DFT results

- Cd2Hg2ZnTe5 (#119): DFT (r2SCAN) enthalpy of formation -0.41 eV per atom
- TiAuAl (I4mm): WC (remark: doubtful: it includes the strain energy of another functional's geometry) enthalpy of formation -0.47 eV per atom
- NbNi2Sn (#225): DFT (PBEsol) enthalpy of formation -0.24 eV per atom
- SrAgSbSe3 (#11): hybrid DFT (HSE06) enthalpy of formation -0.86 eV per atom